| Formula | System | Theory | Remark | Result |
|---|---|---|---|---|
| cubic yttrium oxide | Si_{Y}-N_{O}, charge +3, C1 symmetry, local vibrational mode: the 4th highest of 5 | r2SCAN meta-GGA | its lab check passed, but had no case like this | harmonic vibrational frequency 806 1/cm; harmonic vibrational frequency with the defect's ¹⁴N replaced by ¹⁵N 806 1/cm; wavenumber ν̃ in the harmonic approximation (Si-30 replacing Si-28 on the defect's Si site) 802 1/cm |
| H/Ge(100)-(2×1) at 1 ML coverage (one H on each dimerized Ge) | band of the N-C stretch of CH2 bonded to C and N (mixed with the rock of CH3 bonded to N; the higher in wavenumber of 2 such; one mode per cell) at the reacting site after the step Ge-H* + Hf(NEtMe)4 → Ge-Hf(NEtMe)3* + HNEtMe, 1.3 nm² supercell | rev-vdW-DF2 | the product may have lower forms | harmonic frequency 1231 1/cm |